Computed values

r2SCAN-D4//ωB97X-D3(BJ) predicts that the gas-phase dissociative electron attachment e⁻ + AlBr3(SMe2) → AlBr2(SMe2) + Br⁻ (remark: not checked against measurements) has an E$_{th}$ (thermochemical, 0 K) of 1.08 eV. B2GP-PLYP-D3(BJ)//ωB97X-D3(BJ) gives the gas-phase dissociative electron attachment e⁻ + WCl5(PMe3) → WCl4(PMe3)⁻ + Cl (remark: not checked against measurements) an E$_{th}$ (thermochemical, 0 K) of 0.83 eV. CCSD(T)//ωB97X-D3(BJ) predicts that the gas-phase ion-pair formation e⁻ + In(allyl)Me2 → In(allyl)Me⁺ + CH3⁻ + e⁻ (remark: not checked against measurements) has an E$_{th}$ (thermochemical, 0 K) of 8.51 eV. ωB97M-V//ωB97X-D3(BJ) gives the gas-phase dissociative ionization e⁻ + RhCp(CO)(NMe3) → Rh(CO)(NMe3) + Cp⁺ + 2 e⁻ (remark: not checked against measurements) an E$_{th}$ (thermochemical, 0 K) of 11.29 eV.